DFT results

(1 0 0) RbBaBr3 surface (Pmmn), 12.2-Å-thick slab / r²SCAN / specific surface energy 0.2 J/m^2
(1 0 0) Sc2ZrIn surface (I4/mmm), 13.1-Å-thick slab / BEEF-vdW / workfunction 3.6 eV
ScGaAl (Pnma), (001) surface, 7.9 Å film / GGA-PBEsol / N(E) within ~0.2 eV of EF 0.631 states/eV per atom
Mg3GeSi4N8 (C2), neutral V_Si (site 1 of 3), 32-atom cell, chemical potentials of the pure elements / r²SCAN / energy of formation 4.7 eV